First-principles data

A (20-21)-oriented surface of Pd2BiSb in P-6m2 was studied in r²SCAN+rVV10, where its surface energy equals 0.94 J/m2.

Within r2SCAN, a (103)-oriented surface of La4Ir in I4_1/amd is found to have a surface energy of 0.77 J/m2.

A (101)-oriented surface of Sn4SI6 in C2/m was studied in r²SCAN+rVV10 (remark: perhaps lowered by a distortion), where its surface energy equals 0.19 J/m2.

Within r2SCAN, a (103)-oriented surface of CaCu2Si2 in I4/mmm is found to have a surface energy of 1.20 J/m2.

A (100)-oriented surface of rutile HfO2 in P4_2/mnm was studied in r2SCAN, where its surface energy equals 1.49 J/m2.

A (221)-oriented surface of GdFeNi4 in Cmmm was studied in r2SCAN, where its surface energy equals 2.08 J/m2.

A (112)-oriented surface of Pd8AgAu2 in C2/m was studied in r2SCAN, where its surface energy equals 1.36 J/m2.

Within r2SCAN, a (120)-oriented surface of ordered Ga0.5Al0.5N in Pna2_1 is found to have a surface energy of 2.13 J/m2.